DFT results

Q: What does PBEsol give for orthorhombic UCo$_2$Si$_2$ (Fmmm, No. 69) ((001) in-plane biaxial strain of +3%)?
A: The a-axis lattice constant is 5.581 Å, the unit-cell edge length b is 5.586 Å, the lattice parameter c is 9.164 Å, the ρ is 9.580 g/cm^3, the nearest-neighbor distance averaged over all atoms is 2.419 Å and the smallest first-neighbour distance of silicon is 2.266 Å.